Simulation summary

Task: estimate the GFN1-xTB (tight binding) result for trigonal SnPt4S3Se7 (space group P3m1, #156) (remark: doubtful: the gap is so narrow that the bands may be crossed or inverted).
Answer: theoretical energy gap 0.06 eV

Q: What does SCAN+rVV10 give for orthorhombic In3BP4 (space group Amm2, #38) (at the lattice parameters of Ga3BP4)?
A: The theoretical energy gap is 0.25 eV.

Task: estimate the r²SCAN+D3(BJ) result for rhombohedral C4Cl6 (space group R-3m, #166) (pressurized to 4.5 GPa).
Answer: theoretical energy gap 3.64 eV

Task: estimate the MS-PBEl result for Ca2RuO4 (space group Cmce).
Answer: theoretical energy gap 0.00 eV

Q: What does LDA give for cubic Y-Tl compound Y3Tl (space group Pm-3m, #221) (biaxially strained by -1.5% in the (111) plane)?
A: The theoretical energy gap is 0.00 eV.

Q: What does PBEsol+DMFT give for LaNi2S4 (space group I41/a)?
A: The theoretical energy gap is 0.00 eV.

Q: What does HSE06 give for hexagonal Mg-Li compound MgLi5 (space group P-62m, #189)?
A: The theoretical energy gap is 0.00 eV.

Task: estimate the TASK result for Cd5S2SeTe2 (space group Cm).
Answer: theoretical energy gap 1.76 eV

Task: estimate the HSE06 result for Mg2HfGeO6 (space group R3) (R3 order with 46% unlike pairs).
Answer: theoretical energy gap 5.94 eV

Task: estimate the OFR2 result for rhombohedral Cu-In-Bi compound CuIn2Bi (space group R3m, #160) (pressurized to 3 GPa).
Answer: theoretical energy gap 0.00 eV

Task: estimate the sX-LDA result for triclinic C18H14O2Se2 (space group P-1, #2).
Answer: theoretical energy gap 0.84 eV

Q: What does AM05+U give for orthorhombic copper gallium aluminum selenide Cu2GaAlSe4 (space group Aem2, #39) (biaxially strained by +3.6% in the (001) plane) (remark: doubtful: the gap is so narrow that the bands may be crossed or inverted)?
A: The theoretical energy gap is 0.12 eV.
When unstrained CuAl0.5Ga0.5Se2 (alloy) is measured, the band gap is 2.21 eV (single crystal, 10 K, from A exciton series, wavelength-modulated reflectivity).